Compound, Space group, Case, Functional, Remark, Electron affinity (EA) [eV]
Ga3P2As, Cc, "(010) surface, 17.5 Å film", PBEsol, -, 4.24
monoclinic AlGa2AsSe3, No. 8, "(010)-oriented surface, 7.7 Å film", r2SCAN, "doubtful: the cells may differ in a second way, such as a distortion that only some of them made, so their differences needn't come from the stated change", 4.06
ordered Hf0.8Zr0.2S1.6Te0.4, -, two-dimensional crystal, HSE06, -, 4.82
monoclinic ordered In0.75Ga0.25Te0.125Se0.875, No. 8, "two-dimensional crystal, 2 layers", rVV10, doubtful, 4.81
Zn2WO4, C2/c, "(001) surface, 10.8 Å film", r2SCAN, "doubtful: the cells may differ in a second way, such as a distortion that only some of them made, so their differences needn't come from the stated change", 3.31
tetragonal phosphonium bromide, No. 129, "two-dimensional crystal, 1 layer", TASK, -, 0.93
monoclinic PtSnS3Se, No. 8, "two-dimensional crystal, 2 layers", r2SCAN+D3(BJ), doubtful, 4.91
ilmenite-type ZnTiO3, R-3, "(10-11) surface, 12.5 Å film", r2SCAN, -, 3.70